Simulation summary

At the MS1 level, a (100)-oriented surface of tetragonal Ba₂YTaO₆ (film thickness 11.8 Å) shows an electron affinity χ of 1.76 eV. According to PET-OMat-S (machine-learned potential), Ca substituting for K (site 3 of 3) in K3NaZn2Sn2 in Pm (1 in 12) has a ΔE_sub of -0.14 eV. At the DFT-HSE06 level, a neutral In vacancy (site 1 of 3) in In5Sn2 in C2/m (28-atom cell) shows a DOS within ~0.4 eV of EF of 0.421 states/eV per atom. At the DFT-HSE06 level, yttrium at the barium position in BaCu₂O₂ in I4₁/amd (1 out of 6) shows a computed widest gap in the density of states around EF of 2.095 eV and a computed ε(lowest unoccupied) − ε(highest occupied) of 0.000 eV. At the DFT-HSE06 level, Pt₅PdGe₂Si in Amm2 (remark: doubtful: the k-mesh, or the interpolation on it, may be too coarse) shows a DOS within ~0.2 eV of EF of 0.190 states/eV per atom. At the DFT-r2SCAN level, La2PdCu3As4 in P-4m2 shows a length of lattice vector a of 4.373 angstrom and a length of lattice vector c of 9.785 angstrom. According to DFT-HSE06, strontium at the lanthanum position (next to 6 La and 6 Sc) in La₂Sc in R32 (1 out of 16) has a ΔE_sub of 0.64 eV. According to DFT-HSE06, gallium at the silicon position (site 2 of 2) in Ti₅Pt₅Ge₃Si₂ in Cm (1 out of 6) has a computed widest gap in the density of states around EF of 1.507 eV and a computed ε(lowest unoccupied) − ε(highest occupied) of 0.000 eV. According to DFT-PBEsol, YCoSi in P4/nmm has a cell volume per atom of 16.8 Å^3/atom. At the DFT-PBEsol level, a nanosheet of Hf₄ZrSTe₉ shows a length of lattice vector a of 3.853 angstrom, a lattice constant b of 16.83 angstrom and a distance between the outermost atomic planes of 3.769 angstrom. According to DFT-r2SCAN, LuY₂Fe₃Co₆ in R3̄m has a cell volume per atom of 14.7 Å^3/atom. According to r2SCAN+rVV10, manganese at the lithium position (3-fold site) in Li₂TiTeO₆ in R3 (1 out of 8) has a ΔE_sub of 1.55 eV. According to DFT-HSE06, Fr₄Mg₂SeS₃ in Cm has a cell volume per atom of 36.3 Å^3/atom. At the DFT-HSE06 level, a (010)-oriented surface of CuHgSI in Pna2₁ (film thickness 8.3 Å) shows a computed bandgap energy of 2.14 eV. At the SCAN+rVV10 level, sodium at the niobium position in NbS in P3m1 (1 out of 18) (remark: doubtful: it includes the strain energy of another functional's geometry) shows a ΔE_sub of -0.36 eV. At the HSEsol level, a sheet of MnAsS4 in C2/m (1 layer) shows a magnetic moment per atom of 0.39 μB/atom. At the DFT-HSE06 level, Ca₂Pt₃Cu in R3̄m shows a B0 of 120 GPa. According to DFT-r2SCAN, the (100) surface of Ti2Ru in I4/mmm (6.1 Å film) has an average distance from each atom to its closest neighbor of 2.491 angstrom, a separation of the film's two opposite outermost atomic planes of 4.488 angstrom and a minimum interatomic distance of 2.469 angstrom. At the DFT-r2SCAN level, MgCoB in P4/nmm shows a computed bandgap energy of 0.00 eV. According to SevenNet-l3i5 (machine-learned potential), Mg2CdZn5O8 in Pm has a B0 of 122 GPa. At the PET-OMAD-S (machine-learned potential) level, As substituting for Se (6-fold site) in BaCu4Se3 in Cmcm (1 in 12) shows a ΔE_sub of 0.73 eV. At the DFT (LDA) level, gold at the copper position (site 3 of 3) in Sr₅Cu₃ in Fmmm (1 out of 12) shows a DOS within ~0.4 eV of EF of 0.687 states/eV per atom. According to DFT-r2SCAN, Hg₃Te₂S in C2 (remark: doubtful: it includes the strain energy of another functional's geometry) has a mixing energy relative to HgTe and HgS in the P3221 structure of 26.09 meV per atom. At the r2SCAN+SOC level, a (100)-oriented surface of Pd₇CuP₂ in I4/mmm (film thickness 3.9 Å) shows a work function Φ of 4.67 eV.